DFT results

Crystal & Symmetry & System & Functional & Remark & Result & measured \\
\hline
I41md NbP(001) on Pnma GeS(001) & - & - & r²SCAN+rVV10 & - & interface dipole potential 0.06 eV & - \\
LaPt & No. 63 & - & PBE0 & - & formation energy -1.29 eV/atom & formation enthalpy -199 kJ/mol (298 K, high temperature calorimetry) \\
Ca$_2$IrPt$_3$Sn$_4$ & No. 115 & - & r²SCAN & - & absolute value of the nuclear quadrupole coupling constant of iridium 86.3 MHz; highest ν$_{NQR}$(Ir) 43.2 MHz & - \\
Ca$_4$MgAu & No. 15 & - & r²SCAN & - & absolute value of the nuclear quadrupole coupling constant of gold 67.7 MHz; highest ν$_{NQR}$(Au) 34.8 MHz & - \\
Bi2Al4O9 & Pbam & Fe on Al's site, site 4e at 0 0 0.26, in the growth that favours it most & r²SCAN with HSE06 band edges & - & ΔH$_f$ (E$_F$ = E$_{VBM}$ + E$_g$/2) 0.35 eV & - \\
Sr2CrSnO6 & C2/m & - & r²SCAN + SOC & - & m$_L$(Cr) with the spin axis along [0.02 0 1] -0.045 μ_B; orbital magnetic moment of chromium with spins along the b axis -0.044 μ_B & - \\
a-Zr$_{58}$Cu$_{26}$Ni$_{16}$ & - & - & r²SCAN & a learned potential made the glass; the density missed its lab check & mean coordination by solid-angle shells 12.127; mean bond length by solid-angle shells 2.946 Å & - \\
Pd$_5$Cu$_2$Au & No. 139 & 197Au Mössbauer spectrum & r²SCAN & - & Au quadrupole splitting -0.48 mm/s; EFG tensor eigenvalue V$_{zz}$ for Au -4.57 ×10²¹ V/m²; (V$_{xx}$ − V$_{yy}$)/V$_{zz}$ at the Au site 0.00 & - \\